First-principles data

DFT-r2SCAN gives the lithium cobalt germanide LiCo₂Ge₄ (R-3m, no. 166) a density of 7.34 g/cc, an E_hull (compound itself excluded from the hull) of 92 meV atom⁻¹, an atomization energy per atom of 3.85 eV atom⁻¹ and a N(EF) of 0.23 per eV per atom.